Simulation summary

| Compound | Symmetry | Case | experiment | Functional | Remark | ΔHf [eV per atom] |
|---|---|---|---|---|---|---|
| La₄NbAs₂Te | P2/m | - | - | PET-MAD-S 1.6 (machine-learned potential) | - | -0.95 |
| HgFeC₄N₄S₄ | I4̄ | - | - | GGA-PBEsol | - | 0.21 |
| Zr3Ta5Si8 | Pm | - | - | PET-MAD-S 1.6 (machine-learned potential) | - | -0.67 |
| Ag4CuIn3 | P2/m | - | - | GGA-PBEsol | - | 0.02 |
| Ag₂CdGeSe₃Te | Cm | - | - | SOGGA | - | -0.18 |
| SnSeHBr | R3m | - | - | RPA@r²SCAN | - | 0.12 |
| Sn2SiSe3S | Cm | Cm order with 33% unlike pairs | - | r²SCAN | - | -0.45 |
| Co₄Cu₃Ni | Immm | - | - | GGA-PBEsol | - | 0.11 |
| Sc₄MgZnGa₂ | P4/mmm | - | - | GGA-PBEsol | - | -0.46 |
| ZnSiPAs | Cc | - | - | GGA-PBEsol | - | -0.24 |
| SrAgSn | P6̄2m | - | - | r²SCAN+SOC | - | -0.46 |
| MnFe₂Co₃ | C2/m | - | - | GGA-PBEsol | - | 0.07 |
| FePt2Cd | P4/mmm | - | - | GGA-PBEsol | - | -0.25 |
| delta-Ni2Al3 | P-3m1 | - | formation enthalpy -67.5 kcal/mol (298 K) | TPSS | doubtful: it includes the strain energy of another functional's geometry | -0.58 |
| Y₃TiO | Pm3̄m | - | - | MS-PBEl | - | -1.05 |
| NaBaZnBi | F4̄3m | - | - | HSE | - | -0.50 |
| Ga₅N₂PAs₂ | Imm2 | - | - | r²SCAN | - | -0.32 |
| MgZrPd₂ | P6₃/mmc | - | - | PET-MAD-S 1.6 (machine-learned potential) | - | -0.67 |
| Y₃As₂Bi | P3̄m1 | P-3m1 order with 17% unlike pairs | - | HSE | doubtful: it includes the strain energy of another functional's geometry | -1.58 |
| PtAg5 | P-62m | - | - | GGA-PBEsol | - | 0.01 |
| RbAgSiF₆ | P312 | - | - | SevenNet-0+D3(BJ) (machine-learned potential) | - | -2.65 |
| Cs2PuO2Br4 | C2/m | - | - | SevenNet-0 (machine-learned potential) | - | -1.99 |
| Ni₄SiGe | Pmn2₁ | - | - | GGA-PBEsol | - | -0.49 |
| CaLaScCu₆ | P6/mmm | - | - | GGA-PBEsol | - | -0.08 |